Formula & Symmetry & Functional & Calculated direct band gap [eV] \\
\hline
Ca3AlAs3 & No. 62 & hybrid DFT (HSE06) & 1.33 \\